DFT results

ordered NaLiSe0.5Te0.5 [#99] | DFT (PBEsol) (remark: doubtful: it includes the strain energy of another functional's geometry) | energy of formation -1.11 eV per atom
B1 Ga1 P2 [#115] | AM05 | energy of formation -0.22 eV per atom
Mn1 S1 Se1 Zn1 [#160] | DFT-LDA (remark: not the ground state; doubtful: it includes the strain energy of another functional's geometry) | energy of formation -0.29 eV per atom
ordered GaSb0.25As0.75 [#215] | r2SCAN meta-GGA | energy of formation -0.37 eV per atom
Se4 Sn1 W1 [#31] | LAK (remark: doubtful: it includes the strain energy of another functional's geometry) | energy of formation -0.21 eV per atom
Ta3SbSe16I2 [F222] | rSCAN (remark: doubtful: it includes the strain energy of another functional's geometry) | energy of formation -0.41 eV per atom
N2 Nb1 Ti1 [#187] | DFT (PBE) | energy of formation -1.38 eV per atom
Al3 Cu5 [#10] | SevenNet-0 (machine-learned potential) | energy of formation -0.22 eV per atom